Computed values

Compound; Space group; Case; Theory; Remark; Result; measured
BaSrFeBiO6; F-43m; -; TPSS; "not the ground state; doubtful"; "density of electronic states g(E) within roughly 0.2 eV on either side of the Fermi level 0.119 states/eV per atom; spin polarization near the Fermi level -75.55 %"; -
BaBiO2Br; I4mm; ε_[110] = -2%, uniaxial; PBEsol+D3(BJ); -; volume per atom 21 Å³ per atom; -
Fe; Fm-3m; -; PBE; doubtful; bulk modulus 286 GPa; Fe (Im-3m): bulk modulus 165 GPa
TiSn3S8; R-3m; -; MACE-MPA-0 (machine-learned potential); -; lowest q = 0 optical phonon frequency ν_opt (minus sign if imaginary) 53.28 1/cm; -